Pt2NiCd in C2/m, +1% biaxial strain in the (010) plane
functional: LDA
DOS within ~0.2 eV of EF: 0.983 states/eV per atom
average Fermi velocity: 3.349 10⁵ m/s
average in-plane stress (tensile positive): 3.278 GPa

NiAgIn in P3m1
functional: PBEsol
DOS within ~0.2 eV of EF: 0.494 states/eV per atom

Hf3As2S3 in P-62m
functional: r2SCAN+rVV10
DOS within ~0.2 eV of EF: 0.121 states/eV per atom

ZrW2Mo in P2/m
functional: PBEsol
DOS within ~0.2 eV of EF: 0.782 states/eV per atom
average Fermi velocity: 4.964 10⁵ m/s

RuB2 in Pmmn, +2% uniaxial strain along [001]
functional: SCAN
DOS within ~0.2 eV of EF: 0.200 states/eV per atom

ZrAgSi2 in P4/nmm
functional: PBE
DOS within ~0.2 eV of EF: 0.407 states/eV per atom

NbWS2Se2, sheet
functional: PBE
DOS within ~0.2 eV of EF: 0.497 states/eV per atom

Ir4SiGe3 in Pm
functional: PBEsol
DOS within ~0.2 eV of EF: 0.529 states/eV per atom

fluorite-type cobalt disilicide
functional: PBE
DOS within ~0.2 eV of EF: 0.354 states/eV per atom
average Fermi velocity: 7.316 10⁵ m/s

In2Ni3Sn2 in C2/m
functional: AM05
DOS within ~0.2 eV of EF: 0.573 states/eV per atom

TaNbMo2 in P2/m
functional: revPBE
DOS within ~0.2 eV of EF: 0.654 states/eV per atom
average Fermi velocity: 6.228 10⁵ m/s

Ba2TiNbO6 in P4/mmm, at 10 GPa
functional: r2SCAN
DOS within ~0.2 eV of EF: 0.186 states/eV per atom

LaPt2GeSn in Pmm2, +1.5% uniaxial strain along [001]
functional: PBEsol
DOS within ~0.2 eV of EF: 0.591 states/eV per atom

iron in Fm-3m
functional: r2SCAN
remark: doubtful
DOS within ~0.2 eV of EF: 1.593 states/eV per atom
average Fermi velocity: 3.770 10⁵ m/s

bcc bismuth
functional: PBEsol
DOS within ~0.2 eV of EF: 0.643 states/eV per atom
average Fermi velocity: 13.83 10⁵ m/s

MnAgAl2 in P4/mmm, on the lattice of MnNiAl2
functional: PBE
DOS within ~0.2 eV of EF: 0.490 states/eV per atom
average Fermi velocity: 3.795 10⁵ m/s
spin polarisation near the Fermi level: -55.66 %
largest local magnetic moment (spin contribution): 1.278 Bohr magnetons

Ge2Si3C3Sn2 in R3m, -2% biaxial strain in the (0001) plane
functional: LDA
remark: doubtful: the k-mesh, or the interpolation on it, may be too coarse
DOS within ~0.2 eV of EF: 0.104 states/eV per atom

PtPb4 in P4/nbm, -2.25% biaxial strain in the (100) plane
functional: PBEsol
DOS within ~0.2 eV of EF: 0.473 states/eV per atom
E(ε) − E(0): 6.699 meV/atom
average in-plane stress (tensile positive): -1.947 GPa

HfTiB2 in Pmc21, -1.5% biaxial strain in the (001) plane
functional: LAK
DOS within ~0.2 eV of EF: 0.404 states/eV per atom

Pt3In in Pm-3m, on the lattice of Ag3In
functional: PBE
DOS within ~0.2 eV of EF: 0.869 states/eV per atom
average Fermi velocity: 3.503 10⁵ m/s

alpha-molybdenum disilicide
functional: PBE
DOS within ~0.2 eV of EF: 0.086 states/eV per atom

Ag2Cu3InSn2 in Pm, +2% uniaxial strain along [010], other dimensions held
functional: PBEsol
DOS within ~0.2 eV of EF: 0.315 states/eV per atom

TlAl2CAs in P4mm
functional: LDA
remark: doubtful
DOS within ~0.2 eV of EF: 0.123 states/eV per atom

titanium nitride
functional: r2SCAN
DOS within ~0.2 eV of EF: 0.411 states/eV per atom
average Fermi velocity: 7.246 10⁵ m/s